crystal	symmetry	functional	remark	result
orthorhombic LaHfNi₂Al₄	No. 38	r2SCAN meta-GGA	-	real part of the dielectric function at 633 nm -0.85; ε2 at 633 nm 24
orthorhombic Tb₂TiO₅	-	r2SCAN meta-GGA	4f levels left out	∂Eg/∂p 10.7 meV/GPa; calculated band gap volume deformation potential -1.59 eV; calculated dE_g^dir/d ln V -1.47 eV; modulus of hydrostatic compression 149 GPa
Mg5Pd4Ga	P4/mmm	r2SCAN meta-GGA	-	bandwidth of hyperbolic dispersion 0.00 eV; average interband ε₂ between 800 and 2500 nm 36
Ti2CrRh	P4/mmm	r2SCAN meta-GGA	-	magnetic ordering (Curie) temperature 639 K; magnetic transition temperature from mean-field theory (MFT) 827 K; Curie–Weiss θ 827 K; magnon bandwidth 426 meV
tetragonal LaRuAsO	No. 129	r2SCAN meta-GGA	-	bulk modulus B0 104 GPa
tetragonal ZrTi₃Rh₂	No. 99	r2SCAN meta-GGA	-	worst-axis resistivity scaling figure of merit ρ0 × λ 26.5 ×10⁻¹⁶ Ω m²
monoclinic KPb₂ScCl₈	No. 10	r²SCAN+rVV10	-	electron effective mass in a direction tilted 4 degrees from the a axis 0.99 m0; electron effective mass at 4° from the normal to the ab plane 1.2 m0; effective mass of electrons along the crystallographic b axis 2.6 m0
orthorhombic Sc₆Mg₅Sn	No. 65	r2SCAN meta-GGA	-	Sc 3d projected DOS at the Fermi level (states/eV per Sc atom) 1.14; Sn 5s projected DOS at the Fermi level (states/eV per Sn atom) 0.007; Sn 5p projected DOS at the Fermi level (states/eV per Sn atom) 0.15